When CHC(C)O adsorbed on Rh(211) precovered with 5.6 O per nm² (1.07 nm² cell) is calculated with r2SCAN+rVV10//rev-vdW-DF2 (remark: the same calculation in rev-vdW-DF2 missed its lab check on clean surfaces; the search may have missed a lower arrangement of the layer; the slab's lower magnetic state isn't used), the formation energy referenced to gas-phase CH4, H2O and H2 is 4.72 eV and the shift in adsorption energy vs. the clean surface (positive if weaker) is 0.96 eV.

When an O atom (bonded to 3 In and 1 Zn at 2.10 to 2.29 Å) in amorphous InGaZnO4 of low density (5.53 g/cm³) (defect-free, quenched sample 5) is calculated with r²SCAN (remark: such values missed their lab check; a learned potential made the glass), the oxygen-17 quadrupolar coupling C_Q is 2.27 MHz and the EFG asymmetry parameter η is 0.58.